Computed values

Mo at the (11-24)[1-100] symmetric tilt grain boundary in hcp Ru, substituting for Ru, 1.55 solute atoms per nm² by r2SCAN + Landauer transport (remark: this method missed its lab check on pure metals' clean boundaries; may not be converged) -> ΔRA relative to the clean boundary -0.004 fΩ m², RA product 0.739 fΩ m², ⟨R⟩, average electron reflection probability 56.5 %, Landauer–Büttiker conductance per unit area 0.7655 ×10¹⁵ S/m²
W substituting for Sc at the Σ5 (210)[001] symmetric tilt grain boundary in L12 Al3Sc, 0.89 solute atoms per nm² by r2SCAN + Landauer transport (remark: this method missed its lab check on pure metals' clean boundaries; may not be converged) -> ΔRA relative to the clean boundary 0.1 fΩ m², RA product 1.64 fΩ m², ⟨R⟩, average electron reflection probability 48.6 %, Landauer–Büttiker conductance per unit area 0.2963 ×10¹⁵ S/m²
H at the Σ5 [001] symmetric tilt grain boundary with (210) boundary plane in fcc Rh, interstitial, 1.24 solute atoms per nm² by r2SCAN + Landauer transport (remark: this method missed its lab check on pure metals' clean boundaries; may not be converged) -> ΔRA relative to the clean boundary -0.001 fΩ m², RA product 0.308 fΩ m², ⟨R⟩, average electron reflection probability 42.0 %, Landauer–Büttiker conductance per unit area 1.366 ×10¹⁵ S/m²
Si at the Σ3 (112) symmetric tilt boundary with a [1-10] tilt axis in fcc iridium, substituting for Ir, 5.52 solute atoms per nm² by PBEsol+SOC + Landauer transport (remark: the same calculation in r2SCAN missed its lab check on pure metals' clean boundaries; may not be converged) -> ΔRA relative to the clean boundary 0.184 fΩ m², RA product 0.785 fΩ m², ⟨R⟩, average electron reflection probability 59.9 %, Landauer–Büttiker conductance per unit area 0.7629 ×10¹⁵ S/m²
θ-CuAl2 (101)[010] symmetric tilt grain boundary with P replacing Al, 1.08 solute atoms per nm² by LAK + Landauer transport (remark: the same calculation in r2SCAN missed its lab check on pure metals' clean boundaries; a lower structure of the clean boundary exists; may not be converged) -> ΔRA relative to the clean boundary 0.116 fΩ m², RA product 0.793 fΩ m², ⟨R⟩, average electron reflection probability 43.2 %, Landauer–Büttiker conductance per unit area 0.5444 ×10¹⁵ S/m²
fcc Cu Σ9 (221)[1-10] symmetrical tilt grain boundary containing B, interstitial, 5.21 solute atoms per nm² by LAK + Landauer transport (remark: the same calculation in r2SCAN missed its lab check on pure metals' clean boundaries; may not be converged) -> ΔRA relative to the clean boundary 0.073 fΩ m², RA product 0.328 fΩ m², ⟨R⟩, average electron reflection probability 27.1 %, Landauer–Büttiker conductance per unit area 0.8285 ×10¹⁵ S/m²
Si at the (221)[1-10] Σ9 STGB of bcc Mo, substituting for Mo, 3.36 solute atoms per nm² by LAK + Landauer transport (remark: the same calculation in r2SCAN missed its lab check on pure metals' clean boundaries; may not be converged) -> ΔRA relative to the clean boundary 0.313 fΩ m², RA product 1.26 fΩ m², ⟨R⟩, average electron reflection probability 59.1 %, Landauer–Büttiker conductance per unit area 0.4702 ×10¹⁵ S/m²
Ni substituting for Al at the Σ3 (112)[1-10] symmetric tilt grain boundary in CsCl-type RuAl, 2.29 solute atoms per nm² by r2SCAN + Landauer transport (remark: this method missed its lab check on pure metals' clean boundaries; a lower, rearranged form isn't counted; may not be converged) -> ΔRA relative to the clean boundary 0.264 fΩ m², RA product 0.919 fΩ m², ⟨R⟩, average electron reflection probability 55.7 %, Landauer–Büttiker conductance per unit area 0.6059 ×10¹⁵ S/m²
Ta substituting for Ni at the Σ3 (112)[1-10] symmetric tilt grain boundary in CsCl-type NiAl, 2.49 solute atoms per nm² by LAK + Landauer transport (remark: the same calculation in r2SCAN missed its lab check on pure metals' clean boundaries; may not be converged) -> ΔRA relative to the clean boundary 0.442 fΩ m², RA product 0.748 fΩ m², ⟨R⟩, average electron reflection probability 43.9 %, Landauer–Büttiker conductance per unit area 0.5865 ×10¹⁵ S/m²
interstitial O at the (113) twin boundary in C54 TiSi2, 2.79 solute atoms per nm², with a the shortest axis and c the longest by PBEsol + Landauer transport (remark: the same calculation in r2SCAN missed its lab check on pure metals' clean boundaries; may not be converged) -> ΔRA relative to the clean boundary 0.5 fΩ m², RA product 2.16 fΩ m², ⟨R⟩, average electron reflection probability 56.4 %, Landauer–Büttiker conductance per unit area 0.2616 ×10¹⁵ S/m²
carbon occupying interstitial sites at the (110) twin boundary of MnP-structured NiSi, 2.94 solute atoms per nm² by r2SCAN + Landauer transport (remark: this method missed its lab check on pure metals' clean boundaries) -> ΔRA relative to the clean boundary 1.19 fΩ m², RA product 2.36 fΩ m², ⟨R⟩, average electron reflection probability 58.8 %, Landauer–Büttiker conductance per unit area 0.2493 ×10¹⁵ S/m²